Formula  Space group  System  Method  Vacuum work function [eV]
Rh₂Sn (010)  Pnma, orthorhombic  6.3 Å film  r²SCAN  4.6
CdCl2-type CoCl2  R-3m  sheet, 2 layers  DFT-LDA  5.9
clinocervantite (SbO₂)  -  (001)-oriented surface, 6.5 Å film  GGA-PBEsol  5.2
α-Ta2C  P-3m1  (10-10) surface, 5.4 Å film  optB86b-vdW  3.9
CrMnTe2  R3m  (11-20) surface, 4.4 Å film  GGA-PBEsol  4.6
orthorhombic InS (010)  -  10.7 Å film  r²SCAN  4.4
NbWSe₄  C2/m, monoclinic  freestanding sheet, 2 layers  r²SCAN  5.5
NiAl7  P-6m2  (11-20) surface, 7.1 Å film  GGA-PBE  4.0